DFT results

formula & case & functional & remark & result \\
\hline
low-density amorphous InGaZnO4 (5.53 g/cm³) & O atom (bonded to 1 In, 1 Ga and 1 Zn; 3.16 Å from the defect) at interstitial H (charge -1; as H on metal; nearest metals Zn at 1.7 Å, In at 1.9 Å, Ga at 3.1 Å, Ga at 3.4 Å and Zn at 3.4 Å) & HSE06 on r²SCAN geometries & such values missed their lab check; a learned potential made the glass; usually not the lowest form at this charge & oxygen-17 quadrupolar coupling C_Q 5.34 MHz \\
H-atom loss on electron ionization of gaseous CH2BrI (products: CHBrI⁺ + H + 2 e⁻) & - & ωB97M-V//ωB97X-D3(BJ) & - & thermochemical onset at 0 K 12.04 eV \\
adsorbed SiI2 on Si-terminated NbSi2(10-12) & - & detailed balance with unit sticking on optB88-vdW//rev-vdW-DF2 & the same calculation in rev-vdW-DF2 missed its lab check on binding energies; the surface itself rearranges; some starts fell apart, so it may be short-lived & log10 k_des (s⁻¹) at 200 °C -6.3; log10 k_des (s⁻¹) at 300 °C -2.2; log10 k_des (s⁻¹) at 400 °C 0.6 \\
reaction W(CO)(PH3)(g) + e⁻ → W(PH3)(g) + CO⁺(g) + 2e⁻ & - & PBE0-D3(BJ)//ωB97X-D3(BJ) & not checked against measurements; a ground state's spin is unsure & thermochemical onset at 0 K 16.12 eV \\